DFT results

Q: What does LAK give for tetragonal Co2PdSi2 (P4/mbm) (remark: doubtful: it includes the strain energy of another functional's geometry)?
A: The heat of formation is -0.21 eV per atom.

Q: What does TM give for orthorhombic Sc4In3Te (Cmmm) (remark: doubtful: it includes the strain energy of another functional's geometry)?
A: The heat of formation is -0.40 eV per atom.

Q: What does optPBE-vdW give for tetragonal CaAg2S4 (I4_1/a)?
A: The heat of formation is -0.63 eV per atom.

Q: What does DFT-LDA give for Sc3CoCu2 (P4/mmm) (remark: doubtful: it includes the strain energy of another functional's geometry)?
A: The heat of formation is -0.32 eV per atom.

Task: estimate the rev-vdW-DF2 result for trigonal Hf2ZrSn2Se10 (P-3m1).
Answer: heat of formation -0.94 eV per atom

Task: estimate the vdW-DF-cx result for MgMnCu2N (P4/mmm) (remark: doubtful: it includes the strain energy of another functional's geometry).
Answer: heat of formation -0.02 eV per atom

Task: estimate the hybrid DFT (HSE06) result for orthorhombic Hf5C4N (Immm).
Answer: heat of formation -1.27 eV per atom

Task: estimate the MACE-MPA-0 (machine-learned potential) result for Ni5Co2SiGe3 (P3m1).
Answer: heat of formation -0.24 eV per atom

Q: What does DFT-LDA give for cubic Ba3TiO5 (P-43m) (remark: doubtful: it includes the strain energy of another functional's geometry)?
A: The heat of formation is -3.11 eV per atom.

Q: What does DFT (r2SCAN) give for monoclinic Zr2WCr2Mo (C2/m)?
A: The heat of formation is 0.04 eV per atom.

Q: What does DFT (r2SCAN) give for tetragonal ScZn4As2 (P4_2/mnm)?
A: The heat of formation is -0.16 eV per atom.

Q: What does hybrid DFT (HSE06) give for Mg3HfTi2Ag6 (Cmmm) (remark: doubtful: it includes the strain energy of another functional's geometry)?
A: The heat of formation is -0.06 eV per atom.